First-principles data

Within DD-RSH-CAM, La2Cl5At in #6 is found to have a theoretical maximum gap around the Fermi energy of 5.174 eV and a theoretical energy gap between occupied and unoccupied states of 5.174 eV.
The point defect Tl_Ge in GeAs2Te4 in #166 (sublattice concentration 1/4) was studied in r2SCAN+rVV10, where its theoretical maximum gap around the Fermi energy equals 0.308 eV and its theoretical energy gap between occupied and unoccupied states equals 0.000 eV.
Within HSE06 hybrid DFT, the point defect Va_H[0] (site 3 of 4) in H4MnPO5F in #2 (24 atoms/cell) (remark: doubtful) is found to have a theoretical maximum gap around the Fermi energy of 2.208 eV.
A neutral Ca-on-Sr antisite in SrCaMgPSb in Cc (30-atom cell) was studied in CAM-B3LYP, where its theoretical maximum gap around the Fermi energy equals 4.235 eV and its theoretical energy gap between occupied and unoccupied states equals 4.235 eV.
Within r2SCAN+rVV10, the point defect Te_S[0] (site 2 of 3) in Pb2Cd2S3Te in #6 (32 atoms/cell) is found to have a theoretical maximum gap around the Fermi energy of 0.990 eV and a theoretical energy gap between occupied and unoccupied states of 0.990 eV.
In the lab, undoped C (diamond, Fd-3m) shows a band gap of 5.4 eV (300 K). P substituting for C in rhombohedral graphite (C) in R-3m (1 in 64) was studied in PBE0-1/3, where its theoretical maximum gap around the Fermi energy equals 0.379 eV, its theoretical energy gap between occupied and unoccupied states equals 0.379 eV, its net spin magnetisation per cell equals 1 μ_B and its highest spin moment of any atom equals 0.082 μ_B.
Within HSE06 hybrid DFT, the point defect Co_Tl in Na2YTlBr6 in #146 (sublattice concentration 1/4) is found to have a theoretical maximum gap around the Fermi energy of 2.738 eV, a theoretical energy gap between occupied and unoccupied states of 2.738 eV, a net spin magnetisation per cell of 2 μ_B and a highest spin moment of any atom of 1.953 μ_B.
Within HSE06+D3(BJ), the point defect H_i[0] in NbVI6 in #162 (24 atoms/cell) is found to have a theoretical maximum gap around the Fermi energy of 0.848 eV, a theoretical energy gap between occupied and unoccupied states of 0.848 eV, a net spin magnetisation per cell of 7 μ_B and a highest spin moment of any atom of 2.667 μ_B.
Within r2SCAN meta-GGA, MgCdS2 in #156 is found to have a theoretical maximum gap around the Fermi energy of 2.354 eV and a theoretical energy gap between occupied and unoccupied states of 2.354 eV.
Experimentally, undoped As2Se3 (amorphous) has an optical gap of 1.76 eV (Tauc plot). Within vdW-DF3-opt2, the point defect Au_As (6-fold site) in As2Se3 in #12 (sublattice concentration 1/12) is found to have a theoretical maximum gap around the Fermi energy of 0.660 eV and a theoretical energy gap between occupied and unoccupied states of 0.660 eV.
Within HSE06 hybrid DFT, the point defect Y_Sc (site 2 of 2) in ScInGaN3 in #156 (sublattice concentration 1/6) is found to have a theoretical maximum gap around the Fermi energy of 1.934 eV and a theoretical energy gap between occupied and unoccupied states of 1.934 eV.
Mg2CuGaSe4 in #121 was studied in HSE06 hybrid DFT, where its theoretical maximum gap around the Fermi energy equals 2.225 eV and its theoretical energy gap between occupied and unoccupied states equals 2.225 eV.